## Ga2In3AlTe4S4 (space group #6), neutral Ga antisite on the S site (Ga_S) (site 2 of 4), 28 atoms per supercell
DFT (r2SCAN) results
average outward displacement of the defect's nearest neighbors: -0.026 Å
maximum change in position of a host atom: 0.503 Å

## Co3NiSi8 (space group Pm-3m), neutral Co vacancy, 24-atom cell
DFT (r2SCAN) results
average outward displacement of the defect's nearest neighbors: -0.020 Å
maximum change in position of a host atom: 0.021 Å

## In2Sc3YN6 (space group #25), neutral Sc antisite on the In site (Sc_In) (site 2 of 2), 24 atoms per supercell
DFT (PBEsol) results
average outward displacement of the defect's nearest neighbors: -0.059 Å
maximum change in position of a host atom: 0.086 Å

## Cd2SeTe (space group #156), neutral Se vacancy (V_Se) (site 1 of 3), 36 atoms per supercell
DFT (PBE) results
average outward displacement of the defect's nearest neighbors: 0.042 Å
maximum change in position of a host atom: 0.967 Å